formula	symmetry	case	theory	remark	result
bare amorphous InGaZnO4	-	surface Zn atom (bonded to 3 O, and to 2 F of the adsorbate; 3.1 Å below the adsorbate-free surface's top heavy atom) beside reacted F2 (split into F (on Ga and Zn) and F (on Zn)), coverage 0.86 per nm²	r²SCAN ΔSCF on r²SCAN+rVV10 geometries	its lab check passed, but had no case like this; one small patch, and a learned potential made the glass; other products may be lower	Zn 2p3/2 binding energy shift relative to the substrate peak 0.46 eV; Zn 2p3/2 XPS shift due to initial-state effects, measured from the substrate's own peak -0.09 eV; core-hole screening contribution to the Zn 2p3/2 BE shift relative to the substrate signal 0.55 eV
clean Mo(110) vs. amorphous SiO2 with 4.1 OH/nm²	-	initial uptake of bis(ethylbenzene)molybdenum after the inhibitor 3-hexyne (100 Pa; a full layer wherever it stays), precursor pressure of 10 Pa	transition-state theory on optB88-vdW//r²SCAN+rVV10 (no better than guessing on published processes)	r2SCAN+rVV10 missed its lab check on sticking probabilities; first steps on ideal surfaces, not a film's selectivity; one patch of a glass that a learned potential made; the limits are for a further step that takes 1 s or no time; the slab has a lower form; this approach missed its lab check on selectivity; uptake on Mo(110) is rough; uptake on SiO2 is rough	lower bound on the orders of magnitude by which uptake is faster on Mo(110) than on SiO2 at 150 °C -18.0; lower bound on the orders of magnitude by which uptake is faster on Mo(110) than on SiO2 at 250 °C -13.7; lower bound on the orders of magnitude by which uptake is faster on Mo(110) than on SiO2 at 350 °C -11.6; orders of magnitude by which uptake on Mo(110) is faster than on SiO2 at 150 °C, upper limit -14.9; orders of magnitude by which uptake on Mo(110) is faster than on SiO2 at 250 °C, upper limit -9.4; orders of magnitude by which uptake on Mo(110) is faster than on SiO2 at 350 °C, upper limit -5.7
the aqueous cleavage of the Si-O bond of Si(NH2)(OH)2-OSiH3 (a cluster model of silicon oxynitride) by F⁻	-	3 further explicit waters, etchant at 1 mol/L, associative path	ωB97M-V/C-PCM//B3LYP-D4	this method missed its lab check	ΔGRC relative to isolated reactants (T = 25 °C) 10.8 kJ mol⁻¹; ΔG of TS1 for Si-F bond formation at 25 °C with respect to the separate reactants 39.0 kJ mol⁻¹; ΔG(separated reactants → intermediate adduct) at 25 °C 20.6 kJ mol⁻¹; G_rel(TS2) at 25 °C (Si–O bond rupture, isolated reactants = 0) 58.5 kJ mol⁻¹; relative free energy of the product complex (PC) at 25 °C, with the sum of the isolated reactants set to zero 12.6 kJ mol⁻¹
SiCl2N(CH3)2 on Si-terminated MnP-type RhSi(011), axes b < a < c	-	-	r²SCAN+rVV10//rev-vdW-DF2	the same calculation in rev-vdW-DF2 missed its lab check	ΔE_form against gas-phase CH4, NH3, SiH4, HCl and H2 -2.43 eV
alpha-quartz SiO2	P3221	P on Si's site next to a vacancy of O, net spin 1 μB at charge 0 and 0 μB at charge -1, in a metastable form at charge -1	HISS	such values missed their lab check	ΔE_rel at q = 0, initial geometry q = -1 1.46 eV; HR factor, q = 0, starting at the q = -1 geometry 41; ħΩ (charge 0, 0/-1 configuration coordinate) 29 meV; ΔE_rel at q = -1, initial geometry q = 0 1.60 eV; HR factor, q = -1, starting at the q = 0 geometry 41; ħΩ (charge -1, 0/-1 configuration coordinate) 33 meV
atomic F coadsorbed with 10.7 preadsorbed O atoms per nm² on Mo(110)	-	1.12 nm² surface supercell	rev-vdW-DF2	the layer has a lower arrangement that the search missed	total net Bader charge summed over the adsorbate atoms -0.66 e; ΔΦ_ads 0.08 eV; wavenumber of the stiffest harmonic adsorbate mode 403 cm⁻¹
rock salt Al0.67Sc0.33N with In on 16.7% of the cation sites	-	stress-free, one quasi-random Al24Sc16In8N48 cell	PBEsol	the same calculation in r2SCAN+rVV10 missed its lab check	ΔE relative to wurtzite 113.0 meV per formula unit
gas-phase ion-pair formation e⁻ + RhMeF → RhF⁻ + CH3⁺ + e⁻	-	-	ωB97M-V//ωB97X-D3(BJ)	not checked against measurements; a ground state's spin is unsure	reaction threshold energy from thermochemistry at 0 K 10.75 eV